DFT results

crystal & space group & system & functional & result & observed \\
\hline
lithium niobium bismuth oxide Li2NbBiO6 & R3, rhombohedral & +2% strain along [0001], no Poisson relaxation & HSE06@PBE & calculated smallest direct gap 3.100 eV & - \\
TiNb4Ru5 intermetallic & P4/mmm, tetragonal & - & AM05 & calculated electronic band gap 0.0 eV & - \\
Hf2Ti3CN4 & R3m & -2% biaxial strain in the (0001) plane & MACE-MPA-0 (machine-learned potential) & mean atomic volume 10 A^3/atom & - \\
HfSnSi4Ge6 & C222, orthorhombic & - & DFT (LDA) & formation energy per atom 0.2 eV/atom & - \\
Hf2PtSe4Te2 & P3m1 & - & rev-vdW-DF2 & formation energy per atom -0.8 eV/atom & - \\
IrCu5Al6 intermetallic & Pmmm, orthorhombic & - & r2SCAN+SOC & calculated electronic band gap 0.0 eV & - \\
Pt & Fm-3m & - & DFT-PBE & mean density of states in a window of roughly ±0.2 eV centred on E_F 1.792 states/eV per atom; average band velocity magnitude at E_F 4.323 10⁵ m/s; modulus of rigidity (Hill average) 65.66 GPa; polycrystalline Young's modulus (Hill) 181.2 GPa; elastic stiffness constant C11 316.6 GPa; elastic stiffness constant C12 219.2 GPa & shear modulus = 64 GPa (fcc), Young's modulus = 172 GPa (293 K), C11 = 346.7 GPa (fcc, 298 K), C12 = 250.7 GPa (single crystal, 300 K) \\
PdAg3Au2Sn2 intermetallic & Pm, monoclinic & (010) in-plane biaxial strain of -0.5% & DFT-PBE & mean density of states in a window of roughly ±0.2 eV centred on E_F 0.316 states/eV per atom; E(ε) − E(0) 0.317 meV/atom; average of the two in-plane principal stresses (tension taken as positive) -0.513 GPa & - \\
BaPt2 intermetallic & Fd-3m, cubic & - & DFT-PBE & mean atomic volume 22 A^3/atom & - \\
W2Ta3 intermetallic & Fmmm, orthorhombic & -1% axial strain in the [100] direction & DFT-r2SCAN & mean density of states in a window of roughly ±0.2 eV centred on E_F 0.830 states/eV per atom; E(ε) − E(0) 1.309 meV/atom; stress along the uniaxial loading direction (positive for tension) -2.615 GPa & - \\
WAg intermetallic & Cmmm, orthorhombic & - & DFT-PBEsol & mean atomic volume 16 A^3/atom & - \\
ordered Nb0.5Ta0.5MoS4 & P-6m2, hexagonal & - & r2SCAN+D3(BJ) & mean atomic volume 19 A^3/atom & - \\